Simulation summary

- CsLiMgS2 [No. 119]: DFT-r2SCAN formation energy from the elements -1.62 eV atom⁻¹
- DyGdO8V2 [No. 119]: DFT-PBEsol formation energy from the elements -3.03 eV atom⁻¹